{"formula": "Al", "case": "(0001)-oriented film, about 14 Å thick, with In for the outermost Al", "xc": "DFT (r2SCAN)", "remark": "doubtful", "density of states within about 0.2 eV of the Fermi level [states/eV per atom]": 0.426}
{"formula": "Au2 C1 N1 V4", "sg": "P-3m1", "case": "(10-10) face, 7.6 Å film", "xc": "hybrid DFT (HSE06)", "density of states within about 0.2 eV of the Fermi level [states/eV per atom]": 0.471}
{"formula": "Nb1 Ni2 Se1 Te2", "sg": "P2_1/m", "case": "2D sheet, 2 layers", "xc": "SCAN+rVV10", "density of states within about 0.2 eV of the Fermi level [states/eV per atom]": 0.417}
{"formula": "Al3 Cu2 Ni1 Y3", "sg": "P-62m", "case": "(10-10) face, 12.0 Å film", "xc": "HSEsol", "density of states within about 0.2 eV of the Fermi level [states/eV per atom]": 0.674}
{"formula": "Zr3Nb2N5", "sg": "C2/m", "case": "(100) surface, 4.6 Å film", "xc": "DFT (PBEsol)", "density of states within about 0.2 eV of the Fermi level [states/eV per atom]": 0.692}
{"formula": "Ge2 Pd2 Sr1", "sg": "I4/mmm", "case": "(100) face, 8.7 Å film", "xc": "DFT (PBEsol)", "density of states within about 0.2 eV of the Fermi level [states/eV per atom]": 0.566}
{"formula": "Ag1 Co4 Se8", "sg": "F-43m", "case": "(001) face, 5.0 Å film", "xc": "HSE12", "remark": "doubtful: the cells may be in different spin or electronic states, so their differences needn't come from the stated change", "density of states within about 0.2 eV of the Fermi level [states/eV per atom]": 0.351}
{"formula": "Al1 N1 Zr3", "case": "(110)-oriented film, about 10 Å thick, with Zn for the outermost Al", "xc": "HISS", "density of states within about 0.2 eV of the Fermi level [states/eV per atom]": 0.571}
{"formula": "Ag1 Rh2 Sn2", "sg": "P4/mbm", "case": "(101) face, 11.4 Å film", "xc": "DFT (r2SCAN)", "density of states within about 0.2 eV of the Fermi level [states/eV per atom]": 0.431}
{"formula": "Ba1 Ge2 Ru2", "sg": "Fddd", "case": "(100) face, 6.3 Å film", "xc": "AM05", "density of states within about 0.2 eV of the Fermi level [states/eV per atom]": 0.847}
{"formula": "Al3 Co1 Ni2 Zr3", "sg": "P-62m", "case": "(10-10) face, 5.9 Å film", "xc": "HSE12", "density of states within about 0.2 eV of the Fermi level [states/eV per atom]": 0.484}
{"formula": "Co3 Ni2 Pt1", "sg": "C2/m", "case": "(100) face, 11.4 Å film", "xc": "DFT-LDA", "density of states within about 0.2 eV of the Fermi level [states/eV per atom]": 1.300, "spin polarisation near the Fermi level [%]": -70.28, "largest spin moment on one atom [μB]": 1.887}